{"formula": "NbTe3Br", "sg": "C2/c", "case": "temperature: 600, bands: hse06, carriers: electrons, doping: 19", "xc": "r²SCAN's bands fitted to HSE06's (with spin-orbit coupling)", "E_g used (HSE06+SOC) [eV]": 1.07}